When SrMgS2O8 (space group R-3) is calculated with GGA-PBEsol (remark: doubtful), the directionally averaged hole effective mass (harmonic mean) is 2.966 m_e.

We ran GGA-PBEsol on Al7Sb5As2 (space group R3m) ((0001) plane strained biaxially by +1%) and found that its directionally averaged hole effective mass (harmonic mean) is 0.208 m_e, its E_strain is 1.986 meV atom⁻¹ and its average of the two in-plane principal stresses (tension taken as positive) is 1.176 GPa.

When MgCu2TiTe4 (space group I-4) is calculated with r²SCAN (remark: doubtful), the effective mass of electrons is 0.81 m_e.

We ran rev-vdW-DF2 on TeBr (space group C2/m) (under +1.12% shear between [010] and [100]) and found that its calculated bandgap is 0.61 eV.